Computed values

Task: estimate the HSE06 on r2SCAN geometries result for AlAs (aluminum arsenide) (F4̄3m, cubic) (in biaxial tension in (110), equal strains in the plane, free along its normal) (remark: not checked against measurements).
Answer: ideal biaxial strength estimated at the r2SCAN peak strain 14.3 GPa